At the HSE level, Sn₃GaZr₅ [P6₃/mcm] shows an average DOS within approximately ±0.4 eV of the Fermi level of 0.501 states/eV per atom. At the DFT-LDA level, the (101̄0) face of AlPtHf [P6̄2m] (film 12.3 angstroms in thickness) (remark: doubtful: it includes the strain energy of another functional's geometry) shows a surface formation energy of 2.4 J/m2.